At the r2SCAN+U level, V6O7F5 (space group P1, no. 1) shows a saturation magnetisation μ_0M_s of 0.66 T.
At the r2SCAN level, MnPd6Ge (space group P4/mmm) shows a saturation magnetisation μ_0M_s of 0.48 T and a spin polarization of the density of states at the Fermi level of -12 %.
According to r2SCAN+rVV10, Pu3I7Br (space group P3m1, no. 156) has a saturation magnetisation μ_0M_s of 0.00 T and a spin polarization of the density of states at the Fermi level of -4 %.
According to r2SCAN+U, Pu7GeBr12 (space group R-3, no. 148) has a saturation magnetisation μ_0M_s of 0.64 T and a spin polarization of the density of states at the Fermi level of 100 %.
According to r2SCAN, HfCoRhPt (space group Pmmm, no. 47) has a saturation magnetisation μ_0M_s of 0.33 T and a spin polarization of the density of states at the Fermi level of -67 %.
According to r2SCAN, Cs3Sr(AsO4)2 (space group C2/m, no. 12) has a saturation magnetisation μ_0M_s of 0.042 T.
According to r2SCAN+rVV10, Ba3GaO (space group Pm-3m) has a saturation magnetisation μ_0M_s of 0.054 T and a spin polarization of the density of states at the Fermi level of -38 %.
At the r2SCAN level, VFeIrPt (space group Pmmm, no. 47) shows a saturation magnetisation μ_0M_s of 0.37 T and a spin polarization of the density of states at the Fermi level of -75 %.
At the r2SCAN level, Rb3CeF8 (space group I4/mmm, no. 139) shows a saturation magnetisation μ_0M_s of 0.049 T and a spin polarization of the density of states at the Fermi level of -100 %.
At the r2SCAN+rVV10 level, LiUSnS4 (space group Imma) shows a saturation magnetisation μ_0M_s of 0.11 T and a spin polarization of the density of states at the Fermi level of 5 %.
According to r2SCAN+U, K2VF6 (space group C2/m, no. 12) has a saturation magnetisation μ_0M_s of 0.091 T.
At the r2SCAN+rVV10 level, BaSc2Sb2 (space group I4/mmm, no. 139) shows a saturation magnetisation μ_0M_s of 0.13 T and a spin polarization of the density of states at the Fermi level of 47 %.
At the r2SCAN level, SrFeCoSi2 (space group I-4m2) shows a saturation magnetisation μ_0M_s of 0.086 T and a spin polarization of the density of states at the Fermi level of -27 %.
At the r2SCAN level, Fe3Rh4Zn (space group R-3m, no. 166) shows a saturation magnetisation μ_0M_s of 1.49 T and a spin polarization of the density of states at the Fermi level of -51 %.
According to r2SCAN+rVV10, Cs2LiPuAt6 (space group Fm-3m, no. 225) has a saturation magnetisation μ_0M_s of 0.13 T and a spin polarization of the density of states at the Fermi level of 100 %.
At the r2SCAN+rVV10 level, AgCrP2Se6 (space group C2, no. 5) shows a saturation magnetisation μ_0M_s of 0.15 T.
At the r2SCAN level, CrMn5 (space group Cmmm, no. 65) shows a saturation magnetisation μ_0M_s of 0.046 T and a spin polarization of the density of states at the Fermi level of 16 %.
At the r2SCAN+U level, NaCd2CrF8 (space group Cmmm, no. 65) shows a saturation magnetisation μ_0M_s of 0.21 T.
According to r2SCAN+rVV10, C14H10N2O6V (space group P-1) has a saturation magnetisation μ_0M_s of 0.035 T.
According to r2SCAN, CeNbO4I (space group C2/m, no. 12) has a saturation magnetisation μ_0M_s of 0.036 T and a spin polarization of the density of states at the Fermi level of 93 %.
At the r2SCAN level, K3NiO2 (space group P41212) shows a saturation magnetisation μ_0M_s of 0.094 T.
At the r2SCAN level, SrCeZn4 (space group Imm2) shows a saturation magnetisation μ_0M_s of 0.11 T and a spin polarization of the density of states at the Fermi level of 0.0 %.
At the r2SCAN level, TiNiRh4Zn2 (space group P4/mmm, no. 123) shows a saturation magnetisation μ_0M_s of 0.24 T and a spin polarization of the density of states at the Fermi level of 27 %.
At the r2SCAN+U+rVV10 level, Co2NpCl8 (space group C2/c, no. 15) shows a saturation magnetisation μ_0M_s of 0.14 T.
At the r2SCAN+rVV10 level, Na2PaSnSe4 (space group P2/m, no. 10) shows a saturation magnetisation μ_0M_s of 0.055 T.
At the r2SCAN level, Ba6Rh2Ag (space group P-31m, no. 162) shows a saturation magnetisation μ_0M_s of 0.010 T and a spin polarization of the density of states at the Fermi level of -28 %.
According to r2SCAN+U, Ce2O2BrCl (space group P4mm, no. 99) has a saturation magnetisation μ_0M_s of 0.19 T.
At the r2SCAN level, EuCoOS (space group P63mc, no. 186) shows a saturation magnetisation μ_0M_s of 0.68 T and a spin polarization of the density of states at the Fermi level of 100 %.
According to r2SCAN, Hf4CoNi (space group I422, no. 97) has a saturation magnetisation μ_0M_s of 0.12 T and a spin polarization of the density of states at the Fermi level of -29 %.
At the r2SCAN+U level, BiNiO4 (space group I41md, no. 109) shows a saturation magnetisation μ_0M_s of 0.17 T.
At the r2SCAN+U level, RaCo2(PO4)2 (space group R-3, no. 148) shows a saturation magnetisation μ_0M_s of 0.43 T.
According to r2SCAN, Fe3Ni2Pt2 (space group C2/m, no. 12) has a saturation magnetisation μ_0M_s of 1.48 T and a spin polarization of the density of states at the Fermi level of -55 %.